{"formula": "MnPd12Au3", "sg": "P4/mmm", "case": "Co-on-Pd substitution (site 5 of 5), sublattice concentration 1/24", "xc": "DFT-r2SCAN", "near-Fermi-level density of states (DOS, window half-width ≈ 0.4 eV) [states/eV per atom]": 0.898, "near-E_F spin polarization [%]": -14.77, "maximum atom-resolved spin moment [μ_B]": 4.266}
{"formula": "Ba2CuN2", "sg": "I4/mmm", "xc": "r2SCAN+SOC", "near-Fermi-level density of states (DOS, window half-width ≈ 0.2 eV) [states/eV per atom]": 0.725}
{"formula": "Be2Zn2STe3", "sg": "Pmm2", "xc": "DFT-r2SCAN", "mean atomic volume [Å^3/atom]": 23}
{"formula": "B2 MnPd", "sg": "Pm-3m", "case": "Pb-on-Mn substitution, sublattice concentration 1/16", "xc": "DFT-r2SCAN", "near-Fermi-level density of states (DOS, window half-width ≈ 0.4 eV) [states/eV per atom]": 0.477, "near-E_F spin polarization [%]": -3.76, "M_tot per cell [μ_B]": 4.159, "maximum atom-resolved spin moment [μ_B]": 4.310}
{"formula": "ordered Pt3Ga0.5Al0.5", "sg": "P4/mmm", "xc": "mBEEF", "mean atomic volume [Å^3/atom]": 14}
{"formula": "Pt5Ag6", "sg": "Cm", "xc": "HSE12s", "near-Fermi-level density of states (DOS, window half-width ≈ 0.4 eV) [states/eV per atom]": 0.346}
{"formula": "Mg2LaSi2", "sg": "I4/mmm", "case": "neutral Mg vacancy, 25 atoms per supercell, pure elements as reference", "xc": "DFT (LDA)", "remark": "doubtful: it includes the strain energy of another functional's geometry", "defect formation energy [eV]": 1.7}
{"formula": "Sc2Nb2Fe2SiGe3", "sg": "Cm", "xc": "DFT-HSE06", "calculated bandgap [eV]": 0.0}
{"formula": "ScRhNiSi3", "sg": "C2/m", "xc": "vdW-DF-cx", "near-Fermi-level density of states (DOS, window half-width ≈ 0.4 eV) [states/eV per atom]": 0.377}
{"formula": "Hf2PtNiSi2", "sg": "R3m", "case": "(11-20) surface, 10.4 Å thin film", "xc": "DFT-HSE06", "calculated bandgap [eV]": 0.3}
{"formula": "ScInSi2O7", "sg": "Imma", "xc": "DFT-r2SCAN", "remark": "doubtful: the cell and its end members may not have kept one structure", "In2Si2O7–Sc2Si2O7 mixing energy (Fd-3m endmembers as reference) [meV atom⁻¹]": 10.57}
{"formula": "pyrite-type RuS2", "sg": "Pa-3", "case": "(110) surface, 5.9 Å film", "xc": "DFT-PBEsol", "avg. NN distance r_NN [angstrom]": 2.181, "height difference between the highest and lowest nuclei in the film [angstrom]": 5.687, "shortest interatomic distance d_min [angstrom]": 2.123}
{"formula": "Co4PdAl5", "sg": "P4/mmm", "case": "(110) surface, 4.0 Å thin film", "xc": "DFT-PBEsol", "surface formation energy [J/m2]": 2.4}
{"formula": "Ca4MgS5", "sg": "Immm", "xc": "optB88-vdW", "mean atomic volume [Å^3/atom]": 22}
{"formula": "Hg5ZnS3Se3", "sg": "P3m1", "case": "Cl-on-S substitution (site 3 of 3), sublattice concentration 1/9", "xc": "DFT-r2SCAN", "remark": "doubtful", "substitution energy [eV]": -0.2}
{"formula": "Cd2Sn3ZnO6", "sg": "Cm", "case": "neutral Zn interstitial, 24 atoms per supercell, pure elements as reference", "xc": "r2SCAN+rVV10", "defect formation energy [eV]": 1.2}